PET-OMat-S (machine-learned potential) gives TiNbCo5Al in Pmm2 (remark: without LO-TO splitting) a top optical phonon of 348 cm⁻¹.
revM06 predicts that monoclinic Ba2 Se6 Sr1 W1 in C2/m, No. 12 (remark: doubtful) has a calculated smallest direct gap of 2.090 eV.
AM05 predicts that tetragonal As2 Pb1 Si1 in I-42d, No. 122 has an energy of formation of 0.04 eV per atom.
B1WC gives C10H8BrAs3O2 in P21/m a calculated smallest direct gap of 2.533 eV.